DFT results

compound & symmetry & system & measured & functional & remark & result \\
\hline
CaTiN2 & I41/amd & - & - & DFT-PBEsol & - & average DOS within approximately ±0.2 eV of the Fermi level 0.050 states/eV per atom \\
Ba4Se3 & R-3m & - & - & hybrid DFT (HSE06) & - & average DOS within approximately ±0.2 eV of the Fermi level 0.393 states/eV per atom; arithmetic mean of the Voigt and Reuss shear moduli 12.03 GPa; Young's modulus (Voigt–Reuss–Hill average) 31.40 GPa; Poisson's ratio (Voigt–Reuss–Hill average) 0.305; longitudinal sound velocity v$_l$ (polycrystalline) 3.100 km/s; transverse elastic wave velocity in the polycrystal 1.643 km/s \\
Pt$_2$SbN$_3$ & P2$_1$, No. 4 & - & - & DFT (r2SCAN) & - & crystallographic density D$_x$ 10.33 g/cm3; nearest-neighbor distance averaged over all atoms 1.780 Å; cell length a 5.858 Å; length of lattice vector b 5.072 Å; length of lattice vector c 6.077 Å; cell angle beta (conventional cell) 99.60 degrees \\
TaPtSi (tantalum platinum silicide) & P-62m, No. 189 & - & - & DFT (r2SCAN) & - & crystallographic density D$_x$ 14.74 g/cm3; nearest-neighbor distance averaged over all atoms 2.473 Å; cell length a 6.388 Å; length of lattice vector c 3.863 Å; average distance from the Ta site to its 15 nearest neighbors 2.976 Å \\
Ag$_2$ZnSnSeTe$_3$ & Cm, No. 8 & - & - & DFT-PBEsol & - & formation enthalpy -0.2 eV/atom \\
SbPS & P4/nmm & - & - & DFT (r2SCAN) & doubtful: it includes the strain energy of another functional's geometry & formation enthalpy 0.2 eV/atom \\
Co$_3$Ni$_9$O$_{16}$ (cobalt nickel oxide) & P-4m2, No. 115 & - & - & PBE+U & - & cell length a 5.841 Å; length of lattice vector c 8.276 Å \\
MgCu2O3 & Cmmm & - & - & optB88-vdW & doubtful: it includes the strain energy of another functional's geometry & formation enthalpy -1.3 eV/atom \\
CoNi intermetallic & R-3m, No. 166 & external pressure of 9 GPa & CoNi (Fm-3m) at ambient pressure: ordered moment 1.8 μB (for Co, neutron diffraction) & SCAN & - & average DOS within approximately ±0.2 eV of the Fermi level 0.961 states/eV per atom; mean Fermi speed 3.940 10⁵ m/s; spin polarisation in the vicinity of the Fermi level -72.69 %; maximum site-projected spin moment 1.856 Bohr magnetons \\
PdPtNi4B2 & Amm2 & +1.6% biaxial strain in the (001) plane & - & OFR2 & - & calculated energy gap 0.0 eV \\
CaNi2Sb2 & I4/mmm & - & - & PBEsol+DMFT & - & maximum long-time d-shell magnetic moment in the paramagnetic phase 0.050 Bohr magnetons; largest instantaneous d-shell magnetic moment 0.921 Bohr magnetons; quasiparticle mass renormalization 1.239 \\
ordered Pb$_2$CdTe$_{0.5}$S$_{0.5}$Se$_2$ & C2, No. 5 & (100) in-plane biaxial strain of -1.6% & - & hybrid DFT (HSE06) & - & calculated energy gap 0.6 eV \\